Calculated properties

Crystal, Symmetry, Method, Average bond length from Br to its 4 closest atoms [Å], Average bond length from I to its 4 closest atoms [Å]
Ag₂H₆N₂IBr, Pm, r²SCAN, 2.665, 2.771